Calculated properties

PBEsol+D3(BJ) gives Cd3ZnSe4 (No. 215) a ν_VRH of 0.371, a longitudinal sound velocity vl (polycrystalline) of 3.780 km s⁻¹, a polycrystalline transverse sound velocity of 1.710 km s⁻¹ and an elastic Debye temperature θD of 194.2 K.
PBEsol predicts that Al3PAsSb (No. 156) has a G_Hill of 36.33 GPa, a polycrystalline Young's modulus (Hill) of 92.47 GPa, an elastic modulus C11 of 121.9 GPa, an elastic modulus C12 of 42.31 GPa and an elastic modulus C13 of 36.56 GPa.
LDA predicts that GaAl2B3As6 (No. 156) has an average volume per atom of 17.6 Å^3/atom.
PBEsol gives YAgSTe (No. 25) ((001)-plane biaxial strain: +1%) (remark: doubtful: the gap is so narrow that the bands may be inverted) a directional harmonic mean hole mass ⟨1/mh*⟩⁻¹ of 0.738 m_e.